First-principles data

## Sn2Ti2Cd3CaO12 (space group P1), (11-2) surface plane
r2SCAN results
E_surf: 1.2 J/m2

## kagome FeSn (space group P6/mmm), (0001) surface
r2SCAN results
E_surf: 1.0 J/m2